First-principles data

C18H10Cl2O2Se2 (P-1) by HSE06+D3 -> calculated energy band gap 1.9 eV
Al7As4Sb3 (R3) by HSE -> average volume per atom 25 A^3/atom
ordered GaSe0.625S0.375 (P3m1) by r²SCAN+D3(BJ) -> lattice parameter a 3.689 Å, c lattice constant 31.71 Å, calculated density 4.661 g/cm³, mean nearest-neighbor separation 2.406 Å, shortest S–neighbor distance in the first coordination shell 2.360 Å, longest center-to-vertex distance in the S coordination polyhedron 2.361 Å
La2MnIr2 (C2/m) by PBEsol+DMFT -> largest persistent d-electron local moment in the paramagnet 3.564 μB, maximum short-time (τ = 0) d-shell moment 3.725 μB
Ti3NbO8 (Cmmm) by DFT-LDA -> formation energy -3.1 eV per atom
C6H6Cl2N2O (P-1) by r²SCAN+D3(BJ) -> average volume per atom 11 A^3/atom
Mg3SnSi2O8 (C2/m), (100) in-plane biaxial strain of -1% by GGA-PBEsol -> average electron effective mass 2.19 m0
ordered Ba0.25Sr0.25Ca0.5Te2 (P422) by r²SCAN -> average volume per atom 34 A^3/atom
FePd6Sb (P4/mmm), (001) in-plane biaxial strain of +1.5% by GGA-PBEsol -> strain perpendicular to the (001) plane -1.959 %
boron nitride (BN) (Fmm2) by TASK -> directional harmonic mean hole mass ⟨1/mh*⟩⁻¹ 0.930 m0
rhombohedral phosphorus, ε_[1-100] = +0.5%, uniaxial by HSE06+D3(BJ) -> density of states within about 0.2 eV of the Fermi energy 0.108 states/eV per atom
AuZn5 (P4/mmm) by TPSS (remark: doubtful: it includes the strain energy of another functional's geometry) -> formation energy 0.0 eV per atom
Co2AgAl3 (P3m1) by EAM (force field) -> GH 38.61 GPa, Young's modulus E in the Hill approximation 102.3 GPa, C11 176.1 GPa, C12 84.41 GPa, C13 65.48 GPa, C33 118.3 GPa
Co3NiAl2 (Cm), (100) in-plane biaxial strain of -0.8% by GGA-PBEsol -> net spin moment 0.4 μ_B/atom
FeRh2Al3 (P4/mmm), +1.8% shear strain between [100] and [001] by r²SCAN -> mean nearest-neighbor separation 2.497 Å, shortest Fe–neighbor distance in the first coordination shell 2.451 Å, longest center-to-vertex distance in the Fe coordination polyhedron 2.477 Å
AlGaTe3 (Pmm2) by DFT-LDA (remark: doubtful: it includes the strain energy of another functional's geometry) -> formation energy -0.3 eV per atom